{"compound": "Y2Ir3Al", "space_group": "R-3m, No. 166", "method": "r²SCAN", "ρλ figure of merit along the worst transport axis [×10⁻¹⁶ Ω m²]": 20.7}